| Formula | System | Functional | Remark | Band position (harmonic approximation) [cm⁻¹] |
|---|---|---|---|---|
| α-cristobalite SiO2(101) with 4.9 single silanols per nm² | band of the bend of OH bonded to Ga and Si (one mode per cell) at the reacting site before the step Ga-O-H* + HfCl4 → Ga-O-HfCl3* + HCl (earlier: GaMe3 binds at O-H and loses Me as CH4, then H2O replaces the grafted group's Me with OH, releasing CH4 (twice)), 1.6 nm² cell | r2SCAN+rVV10 | such values missed their lab check in r2SCAN+rVV10 | 1096 |